First-principles data

According to PBEsol, Os3RuSi4 (Im-3m, no. 229) has a mean atomic volume of 12.6 Å3/atom.